bare Ir(111) surface, C atom (bonded to 3 H and C; C-C 1.51 Å; one of 2 alike) of intact adsorbed Ir(acac)3, adsorption density 0.63 nm⁻² by r2SCAN ΔSCF on r2SCAN+rVV10 geometries (remark: not checked against measurements) => core-level C 1s binding-energy shift (relative to C bonded to 3 H and C in gaseous Ir(acac)3, after adding the adsorbate-free surface's work function) -0.73 eV, initial-state part of the C 1s shift (relative to C bonded to 3 H and C in gaseous Ir(acac)3, after adding the adsorbate-free surface's work function) 1.19 eV, final-state (screening) part of the C 1s shift (relative to C bonded to 3 H and C in gaseous Ir(acac)3, after adding the adsorbate-free surface's work function) -1.92 eV